* α-B<sub>6</sub>O: vdW-DF-cx isotropic shear modulus 203 GPa, isotropic modulus of elasticity E 468 GPa, polycrystalline Poisson's ratio ν 0.156, C11 576 GPa, C12 126 GPa, C13 51.7 GPa; vs measured: shear modulus 204 GPa, Young's modulus 459 GPa (ceramic, 298 K, with <1% B2O3, extrapolated to zero porosity)
* LiGaO<sub>2</sub> (space group Pna2<sub>1</sub>): HSEsol isotropic shear modulus 51.7 GPa, isotropic modulus of elasticity E 132 GPa, polycrystalline Poisson's ratio ν 0.275, C11 186 GPa, C12 74.7 GPa, C13 58.5 GPa